Q: What does r2SCAN give for NaSbSe2 (space group R-3m)?
A: The mass density is 4.86 g/cm³, the energy relative to competing phases is 33 meV per atom and the E_coh is 2.89 eV per atom.
Experimentally, NaSbSe2 (β, NaCl type, high-temperature modification, Fm-3m) has a density of 4.68 g/cm³ (directly measured, not X-ray density).

Task: estimate the r2SCAN result for Ga2ZnGeN4 (space group Pmn21).
Answer: E_form -0.50 eV per atom

Task: estimate the r2SCAN result for Mn2HgS3 (space group P3m1).
Answer: mass density 4.90 g/cm³, energy relative to competing phases 29 meV per atom and E_coh 3.42 eV per atom

Task: estimate the r2SCAN result for ZnGeTeO6 (space group P312).
Answer: E_form -1.45 eV per atom

Q: What does HSE06 give for PtPdAg2S4 (space group Pbam)?
A: The calculated energy gap is 0.91 eV.

Task: estimate the HSE06 result for SnIn2ZnO6 (space group R3).
Answer: E_form -1.58 eV per atom

Q: What does Boltzmann equation in r2SCAN+U give for V2LiKSi4O12 (space group C2/m) (temperature: 300)?
A: The r2SCAN+U average phonon linewidth-to-frequency ratio at room temperature is 1.7 % and the off-diagonal share of the phonon thermal conductivity at room temperature in an r2SCAN+U BTE calculation is 8.40 %.

Task: estimate the PBEsol result for AgTe5 (space group Cmcm).
Answer: ρ(300 K) 33.5 uOhm cm